## sapphire (Al2O3), F–Ca defect pair (FO–CaAl), charge +2, spin 1, about C1 symmetry, nucleus: Al with 6 O at 1.80 to 2.04 Å, 6.44 Å from the atom with the most spin
DD-PBE0 on HSE06 geometries results
²⁷Al CQ: 5.51 MHz
net unpaired spin inside the atomic Voronoi polyhedron: -0.008 electrons

## wurtzite AlN in P63mc, Y on Al's site next to a vacancy of N, charge +2, spin 1/2, about Cs symmetry, nucleus: Al with 4 N at 1.86 to 1.91 Å, 2.92 Å from the atom with the most spin, mean of 2 alike
PBEsol on HSE06 geometries results
²⁷Al CQ: -3.74 MHz
net unpaired spin inside the atomic Voronoi polyhedron: 0.004 electrons